rev-vdW-DF2 gives SiCl3OCH(CH3)2 adsorbed on Si/Ti-terminated Ti5Si3(0001) (remark: the program warned about an electronic state; some starts fell apart, so it may be short-lived) a shortest adsorbate-to-substrate O–Ti bond distance of 2.19 angstrom, a shortest adsorbate-to-substrate Si–Ti bond distance of 2.74 angstrom, a shortest adsorbate-to-substrate Cl–Ti bond distance of 2.39 angstrom, a length of the C–C bond in the adsorbed state of 1.51 angstrom, a carbon–oxygen bond length in the adsorbate of 1.49 angstrom and an oxygen–silicon bond length in the adsorbate of 1.70 angstrom.
r2SCAN+rVV10 predicts that O₃(ads) on TiN(111) with NH termination, one NH on every next nitrogen lattice site (coverage 1.08 per nm², intact) (remark: an idealized termination; at best metastable, as a reacted form is lower in r2SCAN+rVV10; a bond of the surface opens) has a shortest O(adsorbate)-Ti(surface) bond length of 1.95 angstrom and a largest change in oxygen-oxygen bond length on adsorption of 0.193 angstrom.
r2SCAN+rVV10 gives MoO₂Cl₂ over chlorinated rutile TiO₂(110) bearing Cl at 2.6 nm⁻² in terminal and 2.6 nm⁻² in bridging sites (coverage 0.87 per nm², intact) a shortest O(adsorbate)-Ti(surface) bond length of 2.25 angstrom, a maximum change in Mo–Cl bond length upon adsorption of -0.033 angstrom and a maximum change in Mo–O bond length upon adsorption of 0.024 angstrom.
r2SCAN+rVV10 gives HCOOH adsorbed on the clean C54 TiSi₂(001) surface (coverage 0.64 per nm², intact) (remark: the thin slab distorts; the surface is metastable, as it has a lower form) a shortest O(adsorbate)-Ti(surface) bond length of 2.17 angstrom, a shortest C(adsorbate)-Si(surface) bond length of 1.96 angstrom, a shortest O(adsorbate)-Si(surface) bond length of 1.84 angstrom, a maximum change in C–O bond length upon adsorption of 0.216 angstrom, a maximum change in C–H bond length upon adsorption of -0.003 angstrom and a maximum change in O–H bond length upon adsorption of -0.002 angstrom.
r2SCAN+rVV10 gives H₂O₂ on the bare titanium (0001) surface (coverage 0.84 per nm², reacted: split into 2 × OH (on Ti), 1 O-O bond opened) (remark: the slab's magnetism is unchecked; the slab's magnetism is probably much exaggerated) a shortest O(adsorbate)-Ti(surface) bond length of 2.08 angstrom.